First-principles data

Crystal, System, Theory, Remark, ΔE_overall per atom removed [eV]
LaCl₃ surface with (101̄0) orientation, "reaction La* + 3 Cl* + 3 NH3(g) → La vacancy + La(NH2)3(g) + 3 HCl(g) at a top La atom (originally bonded to 8 Cl), cell area 1.96 nm²", ωB97M-V//r²SCAN+rVV10, r2SCAN+rVV10 missed its lab check on which materials etch, 9.95
six-coordinate site of α-AlF₃(011̄2), "reaction Al* + 3 F* + 3 SiI4(g) → Al vacancy + AlI3(g) + 3 SiFI3(g) at a top Al atom (originally bonded to 6 F), cell area 1.92 nm²", RPBE//r²SCAN+rVV10, r2SCAN+rVV10 missed its lab check on which materials etch, 2.70
amorphous GaF3, "reaction Ga* + 3 F* + 3 HCOOH(g) → Ga vacancy + Ga(HCOO)3(g) + 3 HF(g) at a top Ga atom (originally bonded to 5 F), 1.39 nm² cell", HSE06-D3(BJ)//r²SCAN+rVV10, r2SCAN+rVV10 missed its lab check on which materials etch; one site of one small amorphous model, 2.19